Simulation summary

optB88-vdW predicts that Fe2PdMn6 in C2/m, no. 12 (remark: not the ground state; doubtful) has a density of states within about 0.2 eV of the Fermi level of 1.253 states/eV per atom, a spin polarisation near the Fermi level of 1.29 % and a largest spin moment on one atom of 1.908 μB.
DFT (PBEsol) gives YGeSi in Cmcm, no. 63 a density of states within about 0.2 eV of the Fermi level of 0.427 states/eV per atom, a shear modulus (Hill average) of 53.45 GPa, a Young's modulus (Hill average) of 132.2 GPa, a Poisson's ratio (Hill average) of 0.237, a longitudinal speed of sound in a polycrystal of 5.440 km/s and a transverse speed of sound in a polycrystal of 3.196 km/s.
HSE06 hybrid DFT predicts that PdPtSi2 in P4mm, no. 99 (+1% uniaxial strain along [100], other dimensions held) has a density of states within about 0.2 eV of the Fermi level of 0.132 states/eV per atom, an energy relative to the unstrained cell of 0.851 meV/atom and a uniaxial stress, positive in tension of 1.972 GPa.
DFT (PBEsol) gives BaCaCu4O6 in P21/m (on the lattice of CaPbCu4O6) a Poisson's ratio (Hill average) of 0.388, a longitudinal speed of sound in a polycrystal of 4.044 km/s, a transverse speed of sound in a polycrystal of 1.729 km/s and an elastic Debye temperature of 247.2 K.
r2SCAN meta-GGA gives CuBeSe2 in I-42d, no. 122 (-0.5% uniaxial strain along [110]) a mean transverse strain of 0.176 %.
r2SCAN meta-GGA predicts that MgZnSi2O6 in P3m1, no. 156 has a mean electron effective mass of 0.35 electron masses.
HSE06 hybrid DFT gives PbMg2Se2Te in Immm, no. 71 (+0.75% uniaxial strain along [001]) a lattice constant a of 4.053 Å, a lattice constant b of 6.110 Å, a lattice constant c of 12.51 Å, a density of 5.804 g/cm³, a mean distance to the nearest neighbour of 2.787 Å and a shortest distance from Mg to its first shell of neighbours of 2.662 Å.
mBEEF predicts that Al7NSb6 in I-4m2, no. 119 (remark: doubtful: it includes the strain energy of another functional's geometry) has a formation energy of -0.20 eV per atom.
HSE06 hybrid DFT predicts that WMo3S6Se2 in Imm2, no. 44 (at 0.5 GPa) has a calculated smallest direct gap of 1.500 eV.
PET-OMat-S (machine-learned potential) gives K2NaFeBr6 in Fm-3m (remark: not the ground state; without LO-TO splitting) a highest zone-center phonon frequency of 182 cm⁻¹.
PET-OMat-S (machine-learned potential) predicts that Co3Zn2Sn in P-3m1 has a volume of 13.0 Å³ per atom.
B3PW91 gives Ge6SnSe8 in R-3 (+3.6% shear strain between [1-100] and [0001]) a calculated smallest direct gap of 1.333 eV.
DFT-LDA gives Cd2Be4Se3Te3 in P3m1, no. 156 a hole mass (harmonic mean over directions) of 0.324 m_e.
r2SCANh gives Li2HPS4 in P1, no. 1 (-1% uniaxial strain along [100]) a calculated smallest direct gap of 3.677 eV.
r2SCAN meta-GGA gives Ti3Co5 in Cmmm, no. 65 (-0.5% uniaxial strain along [001]) a calculated band gap of 0.00 eV.
GW (G0W0@HSE06) predicts that In2Al4As5P in P3m1, no. 156 (on the lattice of Ga2Al4As5P) has a calculated smallest direct gap of 2.296 eV.